Simulation summary

We ran SOGGA on cubic Ni2As in Fm-3m and found that its density of states within about 0.2 eV of the Fermi level is 0.858 states/eV per atom and its mean Fermi velocity is 4.377 10⁵ m/s.